[PET-OMat-S (machine-learned potential)] Ru2 Ta1 (Cmmm, no. 65) (remark: without LO-TO splitting): maximum zone-center phonon frequency (no LO-TO splitting) = 208 cm^-1